W11NbTa4 in P-4m2, Hf-for-W substitution (site 2 of 7), 9.09% Hf doping by DFT-r2SCAN => a-axis lattice constant 4.546 Å, c lattice constant 12.91 Å, mean dopant–neighbour distance over the 8 closest atoms 2.827 Å, ΔV/V (per-atom volumes) 1.629 %
Zr2Hf4CN5 in C2/m, P-for-N substitution (site 2 of 3), 1 in every 15 substituted by DFT-HSE06 => energy of substitution 3.12 eV